First-principles data

amorphous SiO2 with 1.4 free OH per nm², one impact of a neutral 25 eV Ar atom, incident along the normal, aimed at a point 0.1 Å from the highest Si atom, on a line that passes 1.28 Å from O at the top and 1.96 Å from H 0.1 Å above the top, slab at 0 K, at the moment of the greatest force on the projectile by r2SCAN+rVV10 on r2SCAN geometries (remark: not checked against measurements; one trajectory, not a mean; a learned potential made the glass) => potential energy (relative to the slab at rest and the projectile far away) 11.87 eV
bare (100) face of W, one impact of a neutral 15 eV He atom, incident along the normal, on a line that passes 0.93 Å from W at the top and 1.44 Å from W 1.5 Å below the top, slab at 0 K, at the moment of the greatest force on the projectile by r2SCAN meta-GGA (remark: not checked against measurements; one trajectory, not a mean) => potential energy (relative to the slab at rest and the projectile far away) 10.68 eV
bare Pt(111), one impact of a neutral 6.8 eV Xe atom, incident at 30° from the normal, on a line that passes 1.76 Å from Pt at the top and 1.02 Å from Pt at the top, slab at 0 K, at the moment of the greatest force on the projectile by PBEsol on r2SCAN geometries (remark: not checked against measurements; one trajectory, not a mean) => potential energy (relative to the slab at rest and the projectile far away) 2.00 eV
(0001) graphite surface, one impact of a neutral 5 eV Ar atom, θ_i = 45° from the normal, impact parameters b_1 = 1.47 Å and b_2 = 0.92 Å (both top-layer C), T_s = 0 K, at F_max on the projectile by RPBE on r2SCAN geometries (remark: not checked against measurements; one trajectory, not a mean) => potential energy (relative to the slab at rest and the projectile far away) 2.13 eV
bare Si(100)-p(2×2) surface with asymmetric dimers, one impact of a neutral 25 eV Ar atom, incident along the normal, on a line that passes 1.79 Å from Si at the top and 0.84 Å from Si 1.4 Å below the top, slab at 0 K, at the moment of the greatest force on the projectile by r2SCAN+rVV10 on r2SCAN geometries (remark: not checked against measurements; one trajectory, not a mean) => potential energy (relative to the slab at rest and the projectile far away) 8.70 eV
bare monoclinic HfO2(-111), one impact of a neutral 25 eV He atom, incident along the normal, aimed at a point 0.1 Å from the highest Hf atom, on a line that passes 1.69 Å from O at the top and 0.10 Å from Hf 0.9 Å below the top, slab at 0 K, at the moment of the greatest force on the projectile by RPBE on r2SCAN geometries (remark: not checked against measurements; one trajectory, not a mean) => potential energy (relative to the slab at rest and the projectile far away) 24.84 eV
bare Cu(111), one impact of a neutral 5 eV H atom, incident along the normal, on a line that passes 0.71 Å from Cu at the top and 1.90 Å from Cu at the top, slab at 0 K, at the moment of the greatest force on the projectile by r2SCAN meta-GGA (remark: not checked against measurements; one trajectory, not a mean; leaves out the loss to the electrons, which may be larger) => potential energy (relative to the slab at rest and the projectile far away) 1.61 eV
1L-MoS2, one impact of a neutral 25 eV He atom, incident along the normal, aimed at a point 0.1 Å from the highest Mo atom, on a line that passes 1.77 Å from S at the top and 1.80 Å from S at the top, slab at 0 K, at the moment of the greatest force on the projectile by r2SCAN+rVV10 on r2SCAN geometries (remark: not checked against measurements; one trajectory, not a mean) => potential energy (relative to the slab at rest and the projectile far away) 23.97 eV